## ordered Fe6PtSi0.5Ge0.5 [No. 139]
MACE-MPA-0 (machine-learned potential) results
volume: 12.4 Å³ per atom

## hafnium(IV) nitride (Hf3N4) [No. 220]
r2SCAN results
volume: 15.4 Å³ per atom

## InAl3As2Sb2 [Pm]
LDA results
volume: 26.4 Å³ per atom

## AuPt [No. 123]
PET-OMat-S (machine-learned potential) results
volume: 16.7 Å³ per atom

## PbCs2GeI6 [No. 26]
SevenNet-0 (machine-learned potential) results
volume: 46.4 Å³ per atom

## InGa2As3 [Imm2]
PBE results
volume: 25.7 Å³ per atom

## ordered Na0.25Li0.75H [No. 221]
PET-OMAD-S (machine-learned potential) results
volume: 9.7 Å³ per atom

## AgK [No. 123]
LDA results
volume: 27.2 Å³ per atom